DFT results

| Formula | System | Functional | Remark | Ea,app (from the gas-phase reactant) [eV] |
|---|---|---|---|---|
| reaction Mo(PhEt)2* → Mo(PhEt)* + PhEt* on Mo(111) | PhEt: ethylbenzene | rev-vdW-DF2 | this method missed its lab check | -2.46 |